MgV2B5 in R-3m / r2SCAN / density 4.22 g/cm³ / energy above competing phases 32 meV/atom / cohesive energy 5.85 eV/atom / states at Fermi level 0.36 per eV per atom
calcium selenate in Cmce / r2SCAN / density 3.67 g/cm³ / energy above competing phases -112 meV/atom / cohesive energy 4.48 eV/atom [experimental value: CaSeO4 (tetragonal, I41/a): density 3.93 g/cm³]
Cs3I2 in R-3m / vdW-DF3-opt2 / density 3.24 g/cm³ / energy above competing phases 61 meV/atom / states at Fermi level 0.27 per eV per atom
LaNiBi2 in P4/nmm / r2SCAN / density 9.70 g/cm³ / energy above competing phases 33 meV/atom / cohesive energy 3.91 eV/atom / states at Fermi level 0.73 per eV per atom
Er2Rh2Pb in Cmmm, spin-unpolarized / r2SCAN / density 11.35 g/cm³ / states at Fermi level 0.573 per eV per atom
Ni13Bi3As12 in R-3m / r2SCAN / density 8.59 g/cm³ / energy above competing phases 35 meV/atom / cohesive energy 3.87 eV/atom / states at Fermi level 0.45 per eV per atom
Sr3InRhO6 in R-3c / r2SCAN / density 6.26 g/cm³ / energy above competing phases -56 meV/atom / cohesive energy 5.13 eV/atom
Mn5Si3-type Y5Si3 / r2SCAN / density 4.43 g/cm³ / energy above competing phases -54 meV/atom / cohesive energy 5.11 eV/atom / states at Fermi level 0.51 per eV per atom [experimental value: density 4.5 g/cm³ (D8_8)]